amorphous SiO2 with a surface OH density of 4.1 nm⁻², band of the bend of OH bonded to Si (mixed with the Si-O stretch of OH bonded to Si; motion of the slab's own bonds; the higher in wavenumber of 2 such; one mode per cell) at the reacting site before the step O-H* + SiCl4 → O-SiCl3* + HCl, cell area 1.5 nm² by r2SCAN+rVV10 (remark: one small patch, and a learned potential made the glass; less sure, as it couples to atoms that were held) -> fraction of the band's vibrational character from the assigned motion 61 %